Compound; Symmetry; Case; Method; Remark; Result
InTeS; P2₁/c, monoclinic; valence-band holes; r2SCAN + SOC; The undoped crystal's own electrons and holes change the coefficient by 10 μV/K or more up to 10¹⁹ per cm³ at 300 K, up to 10²⁰ at 600 K and up to 10²⁰ at 900 K, and the second set's often at heavier doping and lower temperature too. Those values hang on the gap, and on giving electrons and holes the same relaxation time. r2SCAN usually makes a gap too narrow. HSE06 gives these bands a gap of 0.46 eV; Seebeck coefficient at 900 K and a carrier concentration of 1e+18 cm⁻³ 20 uV/K
Cu₂HgSnSeS₃; Cm, monoclinic; -; r²SCAN; -; "u_rms(Cu) along a at 298 K 0.132 angstrom; RMS atomic displacement (Cu, b axis, 298 K) 0.138 angstrom; square root of the c-axis mean-square displacement (MSD) of Cu at 298 K 0.137 angstrom; u_rms(Hg) along a at 298 K 0.146 angstrom; RMS atomic displacement (Hg, b axis, 298 K) 0.154 angstrom; square root of the c-axis mean-square displacement (MSD) of Hg at 298 K 0.143 angstrom"
Cs₃IrCl₇; P4/mbm, tetragonal; -; r2SCAN+rVV10; -; abs(m_spin) on Ir (SOC) 0.13 Bohr magnetons
Tl₂OsCl₆; C2/m, monoclinic; -; r2SCAN+rVV10; -; "hole effective mass along the b axis 2.1 m₀; effective mass of holes in the a direction 48 m₀"